Simulation summary

formula	symmetry	theory	remark	result
AlCuGeTe₄	I4̄	r2SCAN+rVV10 and r2SCAN	signs depend on the cell's orientation	piezoelectric modulus d14 -1.1 pC/N; piezoelectric modulus d15 4.1 pC/N; piezoelectric modulus d31 3.5 pC/N; piezoelectric modulus d36 -4.1 pC/N
CaHf₄O₁₂Sr₃	Pm	r²SCAN	signs depend on the cell's orientation	piezoelectric modulus d31 -0.7 pC/N; piezoelectric modulus d32 1.2 pC/N; piezoelectric modulus d33 -0.7 pC/N; piezoelectric modulus d35 -1.6 pC/N